{"compound": "PaCa2Na3S6", "space_group": "C2/m", "method": "DFT-r2SCAN", "electrons per atom (filled shells, Pa 6d)": 2.8, "electrons per atom (filled shells, Pa 5f)": 1.7, "band centre from the valence band top (filled shells, Pa 5f) [eV]": -0.69, "electrons per atom (filled shells, S 3p)": 5.0, "band centre from the valence band top (filled shells, S 3p) [eV]": -1.13}
{"compound": "DyNiSn", "space_group": "P-62m", "method": "DFT-r2SCAN", "electrons per atom (filled shells, Dy 5d)": 2.3, "band centre from the Fermi level (filled shells, Dy 5d) [eV]": -2.40, "electrons per atom (filled shells, Ni 3d)": 8.9, "band centre from the Fermi level (filled shells, Ni 3d) [eV]": -1.85, "electrons per atom (filled shells, Sn 5s)": 1.3, "band centre from the Fermi level (filled shells, Sn 5s) [eV]": -7.92}
{"compound": "C11H12Cl2N2OS2", "space_group": "P-1", "method": "r²SCAN+rVV10", "electrons per atom (filled shells, N 2p)": 3.2, "band centre from the valence band top (filled shells, N 2p) [eV]": -4.29, "electrons per atom (filled shells, S 3p)": 3.8, "band centre from the valence band top (filled shells, S 3p) [eV]": -2.96, "electrons per atom (filled shells, Cl 3p)": 5.0, "band centre from the valence band top (filled shells, Cl 3p) [eV]": -3.60}
{"compound": "InCdRh2", "space_group": "Fm-3m", "method": "DFT-r2SCAN", "electrons per atom (filled shells, Rh 4d)": 8.6, "band centre from the Fermi level (filled shells, Rh 4d) [eV]": -1.87, "electrons per atom (filled shells, Cd 4d)": 9.9, "band centre from the Fermi level (filled shells, Cd 4d) [eV]": -8.72, "electrons per atom (filled shells, In 5s)": 1.2, "band centre from the Fermi level (filled shells, In 5s) [eV]": -6.23}
{"compound": "PuRb2Si3O9", "space_group": "P63/m", "method": "r²SCAN+U", "electrons per atom (filled shells, Si 3p)": 0.9, "band centre from the valence band top (filled shells, Si 3p) [eV]": -4.84, "electrons per atom (filled shells, O 2p)": 5.1, "band centre from the valence band top (filled shells, O 2p) [eV]": -3.04}
{"compound": "Bi2AgYS5", "space_group": "Cmc21", "method": "r²SCAN+rVV10", "electrons per atom (filled shells, S 3p)": 4.7, "band centre from the valence band top (filled shells, S 3p) [eV]": -2.83}
{"compound": "Y2PtAs2", "space_group": "P63mc", "method": "DFT-r2SCAN", "electrons per atom (filled shells, Y 4d)": 1.9, "band centre from the Fermi level (filled shells, Y 4d) [eV]": -3.18, "electrons per atom (filled shells, Pt 5d)": 8.9, "band centre from the Fermi level (filled shells, Pt 5d) [eV]": -3.79, "electrons per atom (filled shells, As 4s)": 1.5, "band centre from the Fermi level (filled shells, As 4s) [eV]": -11.42}
{"compound": "Al3Y2Ge", "space_group": "Pmm2", "method": "DFT-r2SCAN", "electrons per atom (filled shells, Y 4d)": 2.2, "band centre from the Fermi level (filled shells, Y 4d) [eV]": -2.03, "electrons per atom (filled shells, Al 3p)": 2.3, "band centre from the Fermi level (filled shells, Al 3p) [eV]": -2.93, "electrons per atom (filled shells, Ge 4s)": 1.2, "band centre from the Fermi level (filled shells, Ge 4s) [eV]": -9.60}
{"compound": "Cr2Sr2OSe2F2", "space_group": "I4/mmm", "method": "DFT-r2SCAN", "electrons per atom (filled shells, F 2p)": 5.8, "band centre from the valence band top (filled shells, F 2p) [eV]": -6.50}
{"compound": "PbLiP3O9", "space_group": "P-1", "method": "DFT-r2SCAN", "electrons per atom (filled shells, O 2p)": 5.0, "band centre from the valence band top (filled shells, O 2p) [eV]": -3.18}
{"compound": "Sr2Ag7", "space_group": "R-3m", "method": "DFT-r2SCAN", "electrons per atom (filled shells, Ag 4d)": 9.9, "band centre from the Fermi level (filled shells, Ag 4d) [eV]": -4.96}
{"compound": "LaBaSe2", "space_group": "R-3m", "method": "r²SCAN+rVV10", "electrons per atom (filled shells, Ba 5p)": 6.0, "band centre from the Fermi level (filled shells, Ba 5p) [eV]": -14.36, "electrons per atom (filled shells, La 5d)": 2.1, "electrons per atom (filled shells, La 4f)": 0.2, "band centre from the Fermi level (filled shells, La 4f) [eV]": -2.81, "electrons per atom (filled shells, Se 4p)": 4.9}